Calculated properties

crystal, case, functional, remark, sum of In atomic spin populations [electrons], sum of P atomic spin populations [electrons], sum of Pt atomic spin populations [electrons]
zinc-blende indium phosphide, "substitutional platinum on the indium site (PtIn), charge state +1, S = 1, approximately Cs symmetry", DD-PBE0 on HSE06 geometries, the ground state is unsure, 0.28, 1.17, 0.55